r2SCAN+rVV10 with HSE06 band edges gives Bi(0001) on ZrO2(100) (polar orthorhombic hafnia structure) a Φ_Bn of 1.65 eV.
r2SCAN+rVV10 with HSE06 band edges predicts that the Cmcm TiSi2 (001)/I-4 BAsO4 (100) contact (remark: this method failed a lab check: a barrier's change between two metals on one substrate) has a Φ_Bn of 0.949 eV and a Φ_Bp of 5.80 eV.
r2SCAN+rVV10 with HSE06 band edges predicts that the R-3m PtCoO2 (01-12)/I-42d CdSiAs2 (101) contact (remark: this method failed a lab check: a barrier's change between two metals on one substrate) has a Φ_Bn of 0.769 eV and a Φ_Bp of 0.685 eV.
r2SCAN+rVV10 with HSE06 band edges gives the Fm-3m CoSi2 (110)/Pm-3m KZnF3 (100) contact (remark: this method failed a lab check: a barrier's change between two metals on one substrate) a Φ_Bn of 2.93 eV and a Φ_Bp of 3.44 eV.